## monoclinic Au4 In2 Sb1 (P2_1/m)
r2SCAN results
mean density of states in a window of roughly ±0.4 eV centred on E_F: 0.386 states/eV per atom

## cubic Fe1 Mn1 Si2 (Fm-3m), nickel atom occupying a manganese lattice site, 1 in 8
r2SCAN results
mean density of states in a window of roughly ±0.4 eV centred on E_F: 0.582 states/eV per atom

## tetragonal Cd1 P1 Pd5 (P4/mmm), selenium atom occupying a phosphorus lattice site, 1 in 4
r2SCAN+SOC results
mean density of states in a window of roughly ±0.4 eV centred on E_F: 0.332 states/eV per atom

## trigonal Hf3 Se5 Te3 Ti1 (P3m1)
HSEsol results
mean density of states in a window of roughly ±0.4 eV centred on E_F: 0.190 states/eV per atom

## monoclinic Ni4 Ti3 Zn1 (C2/m)
r2SCAN results
mean density of states in a window of roughly ±0.4 eV centred on E_F: 0.881 states/eV per atom

## rhombohedral Au1 Co1 Ir2 La6 (R3), lithium atom occupying a gold lattice site, 1 in 4
HSE06 results
mean density of states in a window of roughly ±0.4 eV centred on E_F: 0.640 states/eV per atom

## orthorhombic Ag1 Cu7 (Fmmm)
LDA results
mean density of states in a window of roughly ±0.4 eV centred on E_F: 0.290 states/eV per atom

## tetragonal Cu1 Pd1 V2 (P4/mmm), neutral palladium-on-vanadium antisite defect, 32-atom cell
r2SCAN results
mean density of states in a window of roughly ±0.4 eV centred on E_F: 0.936 states/eV per atom

## TiRhCu4 (F-43m), Hf substituting for Ti, 1 in 4
WC results
mean density of states in a window of roughly ±0.4 eV centred on E_F: 0.633 states/eV per atom

## TiTa2NbC3 (R3m), neutral Ta-on-Nb antisite, 28-atom cell
mBEEF results
mean density of states in a window of roughly ±0.4 eV centred on E_F: 0.461 states/eV per atom

## orthorhombic Au4 Ba3 Mg4 (Immm)
LDA results
mean density of states in a window of roughly ±0.4 eV centred on E_F: 0.540 states/eV per atom

## monoclinic Hf2 N4 Sc1 Zr1 (P2/m), carbon atom occupying a nitrogen lattice site (next to 3 Hf, 1 Sc and 2 Zr), 1 in 16
r2SCAN+D3(BJ)-ATM results
mean density of states in a window of roughly ±0.4 eV centred on E_F: 0.268 states/eV per atom

## tetragonal Mo5 Pt2 Ti1 (P-4m2), neutral interstitial hydrogen atom, 32-atom cell
HSE06 results
mean density of states in a window of roughly ±0.4 eV centred on E_F: 0.736 states/eV per atom

## tetragonal Ta1 W2 (I4/mmm)
r2SCAN results
mean density of states in a window of roughly ±0.4 eV centred on E_F: 0.427 states/eV per atom

## rhombohedral Ir1 Sr1 Zn2 (R3m)
PBEsol results
remark: doubtful
mean density of states in a window of roughly ±0.4 eV centred on E_F: 0.457 states/eV per atom

## Au6Cu (P4/mmm)
HSE06 results
mean density of states in a window of roughly ±0.4 eV centred on E_F: 0.215 states/eV per atom

## orthorhombic CuGeO3 (Pmma)
PBEsol+SOC results
mean density of states in a window of roughly ±0.4 eV centred on E_F: 0.200 states/eV per atom
maximum atom-resolved spin moment: 0.608 Bohr magnetons
maximum absolute site-resolved orbital moment m_orb: 0.039 Bohr magnetons

## orthorhombic Bi2 S2 Te1 (Fmmm)
HSE06 results
mean density of states in a window of roughly ±0.4 eV centred on E_F: 0.407 states/eV per atom

## trigonal Cu1 Ga2 Ni3 Zr2 (P3m1), tin atom occupying a gallium lattice site (next to 3 Cu and 3 Ni), 1 in 8
r2SCAN+SOC results
mean density of states in a window of roughly ±0.4 eV centred on E_F: 0.517 states/eV per atom

## D019 Ni3In, silicon atom occupying an indium lattice site, 1 in 6
r2SCAN results
mean density of states in a window of roughly ±0.4 eV centred on E_F: 0.857 states/eV per atom
spin polarisation of the electronic states near the Fermi level: -36.08 %
maximum atom-resolved spin moment: 0.256 Bohr magnetons

## orthorhombic Ca1 Cu3 O4 (Cmmm), sulfur atom occupying an oxygen lattice site, 12.5% S
PBEsol results
mean density of states in a window of roughly ±0.4 eV centred on E_F: 0.347 states/eV per atom
M_tot per cell: 0.000 Bohr magnetons
maximum atom-resolved spin moment: 0.000 Bohr magnetons

## Rh3CoNi3Al7 (P1), neutral Ni vacancy (next to 8 Al, 2 Co and 4 Rh), 28-atom cell
PBEsol results
mean density of states in a window of roughly ±0.4 eV centred on E_F: 0.456 states/eV per atom

## hexagonal Al1 Mo2 N1 (P6_3/mmc), neutral aluminum-on-molybdenum antisite defect, 32-atom cell
PBEsol results
mean density of states in a window of roughly ±0.4 eV centred on E_F: 0.627 states/eV per atom

## rhombohedral Ba4 Ca2 Sr1 (R-3m)
HSE12s results
mean density of states in a window of roughly ±0.4 eV centred on E_F: 1.248 states/eV per atom